- Pt1 Te4 V1 (space group P2/m): PBEsol mean atomic volume 24.7 Å³/atom
- ZrSiC2 (space group P3m1), P3m1 order with 25% unlike pairs: PBEsol mean atomic volume 13.2 Å³/atom
- Mo4 S1 Se7 (space group P3m1): HSE06@PBE calculated energy band gap 1.03 eV
- Eu2CdZn (space group P4/mmm): LDA (VWN) (remark: doubtful) density of electronic states g(E) within roughly 0.2 eV on either side of the Fermi level 1.276 states/eV per atom, avg. Fermi velocity vF 2.308 10⁵ m/s, spin polarization near the Fermi level 61.03 %
- Ag1 In1 (space group R3̄m), biaxially strained by +3% in the (0001) plane: LDA mean atomic volume 19.8 Å³/atom
- ZnS (zinc(II) sulfide) (space group P3m1): PBE+D3(BJ) E_f -0.87 eV/atom [experimental value: ZnS (sphalerite, F-43m): formation enthalpy -206 kJ/mol, or -1.068 eV/atom (298 K)]
- NiAg3 (space group Cmmm): PET-OMat-S (machine-learned potential) wavenumber of the lowest-lying optical phonon at the Brillouin zone centre (negative if imaginary) 41.36 1/cm
- SnSi2O6 (space group C222): PBE calculated direct gap Eg,dir 3.387 eV
- C1 Ge1 Pb2 (space group P4̄m2): PBEsol (remark: doubtful) avg. Fermi velocity vF 4.131 10⁵ m/s
- Si6 Ta1 W2 (space group C222): PBE mean atomic volume 14.0 Å³/atom
- Nb1 W1 (space group Cmmm): r²SCAN mean atomic volume 16.8 Å³/atom
- InAl2N3 (space group Cm), +3% biaxial strain in the (010) plane, other dimensions held: PBE0@PBE calculated energy band gap 3.00 eV
- Al1 Au1 O12 Sb4 (space group P2/m), biaxially strained by +1.6% in the (010) plane: PET-MAD-S 1.6 (machine-learned potential) mean atomic volume 12.3 Å³/atom
- Cd2 Se1 Te1 (space group P3m1): bond-order (force field) mean atomic volume 30.7 Å³/atom
- Ge1 Mn2 Ni4 Zn1 (space group C2/m): SCAN total magnetic moment per atom 1.11 Bohr magnetons per atom
- Mn1 O8 Sn1 Ta2 (space group C2/m), biaxially strained by +1.6% in the (100) plane: PBEsol mean atomic volume 14.6 Å³/atom